Computed values

monoclinic SnCdAg<sub>2</sub>Te<sub>2</sub>Se<sub>2</sub> [No. 5] / a search for surface states (r²SCAN+rVV10) (remark: a narrow gap among heavy atoms, without spin-orbit coupling) / semilocal-DFT surface bandgap 0.21 eV
orthorhombic Sc<sub>6</sub>Ba<sub>5</sub>O<sub>14</sub> [No. 36], Sc-site Cd (CdSc) / the study of a defect (r²SCAN, against HSE06's band edges, with one trapped carrier's self-interaction removed) / defect formation energy at mid-gap under the most favorable growth conditions -0.18 eV
tetragonal PbTe<sub>3</sub> [No. 123], compare: mixture / PBEsol against the same mixture relaxed again / E(compound) − E(competing-phase mixture) in PBEsol 39 meV atom⁻¹
orthorhombic Co<sub>2</sub>LaGeC [No. 63], (112) surface plane / r²SCAN / DFT-r2SCAN adsorption energy of atomic hydrogen -1.027 eV / CO adsorption energy using the regularized-restored SCAN (r²SCAN) functional -2.69 eV / r²SCAN adsorption energy difference ΔE_H − ΔE_CO 1.66 eV
Er₂CoGe₆ [Cmce, orthorhombic] / r²SCAN+rVV10 / volume per atom 18.3 Å^3/atom
trigonal TiTeSe [No. 156] / optB86b-vdW / volume per atom 24.2 Å^3/atom
CuNi3O6 [Cmmm], (100) surface / RPBE / energy of oxygen adsorption with the revised Perdew–Burke–Ernzerhof (RPBE) functional 1.282 eV / OOH adsorption energy (RPBE) 3.45 eV / difference in adsorption energy (O minus OOH) calculated with the RPBE functional -2.16 eV
monoclinic AgSbTe [No. 12] / r²SCAN / bulk elastic modulus 27 GPa
orthorhombic AlPd<sub>2</sub> [No. 62] / r²SCAN / density 9.26 g/cm3 / E<sub>hull</sub> (compound itself excluded from the hull) -28 meV atom⁻¹ / cohesive energy 4.76 eV per atom / electronic DOS g(E<sub>F</sub>) 0.37 per eV per atom [measured: density = 9.339 g/cm³ (X-ray)]
tetragonal Ga<sub>8</sub>Be<sub>15</sub>HgCu<sub>8</sub>Te<sub>32</sub> [No. 81] / HSEsol / volume per atom 24.6 Å^3/atom
tetragonal Pb<sub>2</sub>Pd [No. 140] / r²SCAN / bulk elastic modulus 74 GPa
TiNi3Si2 [C2/m] / r²SCAN / magnetization M 0.00 μB/atom